DFT results

Within optB88-vdW//r2SCAN+rVV10, phenylphosphonic acid adsorbed on SiOCH model surface of methylated a-SiO2 (2.8 Si-CH3/nm², 1.4 OH/nm²) (simulation cell cross-section 1.45 nm²) (remark: not checked against measurements; one patch of a glass that a learned potential made; the slab may have a lower form) is found to have an adsorption energy for molecular (undissociated) adsorption, negative if favorable of -1.62 eV.